Simulation summary

MoAl₄ intermetallic (I4/m, #87), (001) slab, t_film = 10.5 Å
functional: TM
remark: doubtful: it includes the strain energy of another functional's geometry
surface energy: 2.14 J/m²

nickel boride Ni₂B (Pnma, #62), (001) slab, t_film = 6.2 Å
functional: HSE06
remark: doubtful: it includes the strain energy of another functional's geometry
surface energy: 2.13 J/m²